Calculated properties

Q: What does transition-state theory on rev-vdW-DF2//r2SCAN+rVV10 give for the reaction O-H* + Ta(NtBu)(NMe2)3 → O-Ta(NHtBu)(NMe2)3* (Ta(NtBu)(NMe2)3 = (tert-butylimido)tris(dimethylamido)tantalum) on amorphous SiO₂ with 4.1×10¹⁴ OH/cm² (at a gas pressure of 10 Pa, in a 1.45 nm² simulation cell) (remark: this method missed its lab check on sticking probabilities; no saddle was found; one patch of a glass that a learned potential made; the product can fall back, so it assumes a further step that takes 1 s; the reference surface relaxed to a lower form; the slab has a lower form)?
A: The log₁₀ of the net reaction rate per surface site (s⁻¹) at 150 °C, side reactions ignored is 4.1, the log₁₀ of the net reaction rate per surface site (s⁻¹) at 250 °C, side reactions ignored is 3.3, the log₁₀ of the net reaction rate per surface site (s⁻¹) at 350 °C, side reactions ignored is 0.1 and the log₁₀ of the net reaction rate per surface site (s⁻¹) at 450 °C, side reactions ignored is -2.3.

Q: What does transition-state theory on HSE06-D3(BJ)//r2SCAN+rVV10 give for the reaction N-H* + SiMe3(NHSiMe3) → N-SiMe3* + SiMe3(NH2) (SiMe3(NHSiMe3) = hexamethyldisilazane) on amorphous Si3N4 with 4.3 NH2 and 4.3 NH per nm² (1.16 nm² cell, gas at 10 Pa) (remark: r2SCAN+rVV10 missed its lab check on sticking probabilities; its edge-sharing tetrahedra may be unusually reactive; one patch of a glass that a learned potential made; the slab has a lower form)?
A: The log₁₀ of the net reaction rate per surface site (s⁻¹) at 150 °C, side reactions ignored is -10.9, the log₁₀ of the net reaction rate per surface site (s⁻¹) at 250 °C, side reactions ignored is -9.2, the log₁₀ of the net reaction rate per surface site (s⁻¹) at 350 °C, side reactions ignored is -8.0 and the log₁₀ of the net reaction rate per surface site (s⁻¹) at 450 °C, side reactions ignored is -7.2.

Task: estimate the transition-state theory on rev-vdW-DF2//r2SCAN+rVV10 result for the reaction Hf(NMe2)4 → C8H23HfN4* + H* (by C-H scission; Hf(NMe2)4 = tetrakis(dimethylamido)hafnium) at a full inhibitor layer of benzaldehyde (bound by benzaldehyde → C7H5O* + ½ H2; 2.5 per nm²) on bare Ru(0001) (1.57 nm² cell, gas at 10 Pa) (remark: not checked against measurements; assumes that the H is carried off; the inhibitors move aside, over an unknown barrier; with estimated vibrations).
Answer: log₁₀ of the net reaction rate per surface site (s⁻¹) at 150 °C, side reactions ignored -1.8, log₁₀ of the net reaction rate per surface site (s⁻¹) at 250 °C, side reactions ignored -2.7 and log₁₀ of the net reaction rate per surface site (s⁻¹) at 350 °C, side reactions ignored -3.3

Q: What does transition-state theory on optB88-vdW//r2SCAN+rVV10 give for the reaction C3H9OSi* + H* → C3H10OSi at a full inhibitor layer of methoxytrimethylsilane (bound by SiMe3(OMe) + H* → SiC3H9* + CH4O; 2.5 per nm²) on amorphous HfO₂ with 6.7×10¹⁴ OH/cm² (A = 1.19 nm² per cell) (remark: r2SCAN+rVV10 missed its lab check on layers' densities and losses; one patch of a glass that a learned potential made)?
A: The log₁₀ of the net reaction rate per surface site (s⁻¹) at 150 °C, side reactions ignored is -7.5, the log₁₀ of the net reaction rate per surface site (s⁻¹) at 250 °C, side reactions ignored is -2.6, the log₁₀ of the net reaction rate per surface site (s⁻¹) at 350 °C, side reactions ignored is 0.7 and the log₁₀ of the net reaction rate per surface site (s⁻¹) at 450 °C, side reactions ignored is 3.1.

Task: estimate the transition-state theory on r2SCAN+rVV10 result for the reaction pyridine → C5H4N* + H* (by C-H scission) on clean Cu(111) (at a gas pressure of 10 Pa, in a 0.88 nm² simulation cell) (remark: this method missed its lab check on sticking probabilities; assumes that the H is carried off).
Answer: log₁₀ of the net reaction rate per surface site (s⁻¹) at 150 °C, side reactions ignored 0.2, log₁₀ of the net reaction rate per surface site (s⁻¹) at 250 °C, side reactions ignored 0.2, log₁₀ of the net reaction rate per surface site (s⁻¹) at 350 °C, side reactions ignored 0.3 and log₁₀ of the net reaction rate per surface site (s⁻¹) at 450 °C, side reactions ignored 0.3

Task: estimate the transition-state theory on r2SCAN+rVV10 result for the reaction Mo(cht)(CO)3 → Mo(cht)(CO)2* + CO (Mo(cht)(CO)3 = tricarbonyl(cycloheptatriene)molybdenum) at a full inhibitor layer of ethanol (bound by EtOH + OH* → C2H5O* + H2O; 5.4 per nm²), less one molecule per cell, on amorphous Al2O3 with 7.2 OH per nm² (1.11 nm² cell, gas at 10 Pa) (remark: not checked against measurements; a spectator ligand has slipped on or left its metal; from a constrained structure, not a true saddle; one patch of a glass that a learned potential made; the separated products may be too high; the slab has a lower form; with estimated vibrations).
Answer: log₁₀ of the net reaction rate per surface site (s⁻¹) at 150 °C, side reactions ignored -31.0, log₁₀ of the net reaction rate per surface site (s⁻¹) at 250 °C, side reactions ignored -25.5 and log₁₀ of the net reaction rate per surface site (s⁻¹) at 350 °C, side reactions ignored -21.7

Task: estimate the transition-state theory on rev-vdW-DF2//r2SCAN+rVV10 result for the reaction MoCl5 → MoCl4* + Cl* at a full inhibitor layer of 1-hexyne (bound by BuCCH → C6H9* + ½ H2; 5.9 per nm²), less one molecule per cell, on clean Mo(110) (at a gas pressure of 10 Pa, in a 1.54 nm² simulation cell) (remark: not checked against measurements; from a constrained structure, not a true saddle; other bonds change too; the adsorbed precursor is ionized, so this holds only at about one per cell; the inhibitors move aside, over an unknown barrier; the product can fall back, so it assumes a further step that takes 1 s; the rate leaves out the wait in a deeper state, so may be far too fast; the top may be a constrained point on the way into the layer; with estimated vibrations).
Answer: log₁₀ of the net reaction rate per surface site (s⁻¹) at 250 °C, side reactions ignored 0.0, log₁₀ of the net reaction rate per surface site (s⁻¹) at 400 °C, side reactions ignored -0.9 and log₁₀ of the net reaction rate per surface site (s⁻¹) at 550 °C, side reactions ignored -3.2

Task: estimate the transition-state theory on optB88-vdW//r2SCAN+rVV10 result for the reaction Ru(EtCp)(NC4H4) → C11H12NRu* + H* (by C-H scission; Ru(EtCp)(NC4H4) = (ethylcyclopentadienyl)(pyrrolyl)ruthenium) on bare C54-TiSi2(001) (1.57 nm² cell, gas at 10 Pa) (remark: r2SCAN+rVV10 missed its lab check on sticking probabilities; assumes that the H is carried off; its electronic state is in doubt; other bonds change too; the adsorbed molecule has a nearly broken bond; the slab has a lower form).
Answer: log₁₀ of the net reaction rate per surface site (s⁻¹) at 150 °C, side reactions ignored 2.4, log₁₀ of the net reaction rate per surface site (s⁻¹) at 250 °C, side reactions ignored 4.0, log₁₀ of the net reaction rate per surface site (s⁻¹) at 350 °C, side reactions ignored 4.1 and log₁₀ of the net reaction rate per surface site (s⁻¹) at 450 °C, side reactions ignored 4.1

Task: estimate the transition-state theory on rev-vdW-DF2//r2SCAN+rVV10 result for the reaction Hf(NO3)4 → HfN4O12* (with its ring open) at a full inhibitor layer of (dimethylamino)trimethylsilane (bound by SiMe3(NMe2) → SiC5H14N* + ½ H2; 2.0 per nm²), less one molecule per cell, on clean W(110) (at a gas pressure of 10 Pa, in a 1.48 nm² simulation cell) (remark: not checked against measurements; an upper limit; other bonds change too; with estimated vibrations).
Answer: log₁₀ of the net reaction rate per surface site (s⁻¹) at 150 °C, side reactions ignored 4.1, log₁₀ of the net reaction rate per surface site (s⁻¹) at 250 °C, side reactions ignored 4.0 and log₁₀ of the net reaction rate per surface site (s⁻¹) at 350 °C, side reactions ignored 4.0

Task: estimate the transition-state theory on HSE06-D3(BJ)//r2SCAN+rVV10 result for the reaction O-H* + HfCpCl3 → O-HfCl3* + CpH (HfCpCl3 = trichloro(cyclopentadienyl)hafnium) on a-WO₃ surface (4.1 OH nm⁻²) representing the native oxide of tungsten (at a gas pressure of 10 Pa, in a 1.46 nm² simulation cell) (remark: r2SCAN+rVV10 missed its lab check on sticking probabilities; one patch of a glass that a learned potential made; with estimated vibrations).
Answer: log₁₀ of the net reaction rate per surface site (s⁻¹) at 150 °C, side reactions ignored 1.3, log₁₀ of the net reaction rate per surface site (s⁻¹) at 250 °C, side reactions ignored 1.2, log₁₀ of the net reaction rate per surface site (s⁻¹) at 350 °C, side reactions ignored 0.6 and log₁₀ of the net reaction rate per surface site (s⁻¹) at 450 °C, side reactions ignored 0.2

Q: What does transition-state theory on rev-vdW-DF2//r2SCAN+rVV10 give for the reaction [C2H5O]* + Mo(PhEt)2 → [C2H5O]Mo(PhEt)* + PhEt (Mo(PhEt)2 = bis(ethylbenzene)molybdenum) at a full inhibitor layer of ethanol (bound by EtOH → C2H5O* + ½ H2; 6.7 per nm²) on bare TiN(100) surface (at a gas pressure of 10 Pa, in a 1.78 nm² simulation cell) (remark: not checked against measurements; a by-product's leaving isn't counted; a spectator ligand has slipped on or left its metal; from a constrained structure, not a true saddle; its electronic state is in doubt; other bonds change too; with estimated vibrations)?
A: The log₁₀ of the net reaction rate per surface site (s⁻¹) at 150 °C, side reactions ignored is -38.0, the log₁₀ of the net reaction rate per surface site (s⁻¹) at 250 °C, side reactions ignored is -31.1 and the log₁₀ of the net reaction rate per surface site (s⁻¹) at 350 °C, side reactions ignored is -26.3.

Q: What does transition-state theory on HSE06-D3(BJ)//r2SCAN+rVV10 give for the reaction Ru(PhEt)(Et-chd) → RuC8H12* + C8H10* (Ru(PhEt)(Et-chd) = (1-ethyl-1,4-cyclohexadiene)(ethylbenzene)ruthenium) on amorphous Ta₂O₅ with 4.7×10¹⁴ OH/cm² (at a gas pressure of 10 Pa, in a 1.27 nm² simulation cell) (remark: r2SCAN+rVV10 missed its lab check on sticking probabilities; a by-product's leaving isn't counted; a lower path may exist; crowded by its periodic images; one patch of a glass that a learned potential made; the product can fall back, so it assumes a further step that takes 1 s; the saddle may be that of another motion; the slab has a lower form; with estimated vibrations)?
A: The log₁₀ of the net reaction rate per surface site (s⁻¹) at 150 °C, side reactions ignored is -15.5, the log₁₀ of the net reaction rate per surface site (s⁻¹) at 250 °C, side reactions ignored is -12.8, the log₁₀ of the net reaction rate per surface site (s⁻¹) at 350 °C, side reactions ignored is -12.6 and the log₁₀ of the net reaction rate per surface site (s⁻¹) at 450 °C, side reactions ignored is -13.0.

Q: What does transition-state theory on HSE06-D3(BJ)//r2SCAN+rVV10 give for the reaction O-[C3H9Si]* + Ti(NMe2)4 → O-Ti(NMe2)3* + [C3H9Si]NMe2 (Ti(NMe2)4 = tetrakis(dimethylamido)titanium) at a full inhibitor layer of (dimethylamino)trimethylsilane (bound by SiMe3(NMe2) + H* → SiC3H9* + C2H7N; 3.4 per nm²), less one molecule per cell, on amorphous TiO₂ with 4.1×10¹⁴ OH/cm² (at a gas pressure of 10 Pa, in a 1.46 nm² simulation cell) (remark: not checked against measurements; one patch of a glass that a learned potential made; with estimated vibrations)?
A: The log₁₀ of the net reaction rate per surface site (s⁻¹) at 150 °C, side reactions ignored is -22.4, the log₁₀ of the net reaction rate per surface site (s⁻¹) at 250 °C, side reactions ignored is -18.9 and the log₁₀ of the net reaction rate per surface site (s⁻¹) at 350 °C, side reactions ignored is -16.6.

Q: What does transition-state theory on optB88-vdW//r2SCAN+rVV10 give for the reaction [C5H6O2]H* + MoO2Cl2 → [C5H6O2]MoOCl2(OH)* at a full inhibitor layer of acetylacetone (enol) (bound by Hacac → C5H7O2* + ½ H2; 2.4 per nm²) on bare Pt(111) (1.67 nm² cell, gas at 10 Pa) (remark: not checked against measurements; the product can fall back, so it assumes a further step that takes 1 s; with estimated vibrations)?
A: The log₁₀ of the net reaction rate per surface site (s⁻¹) at 250 °C, side reactions ignored is -5.4, the log₁₀ of the net reaction rate per surface site (s⁻¹) at 400 °C, side reactions ignored is -7.1 and the log₁₀ of the net reaction rate per surface site (s⁻¹) at 550 °C, side reactions ignored is -8.1.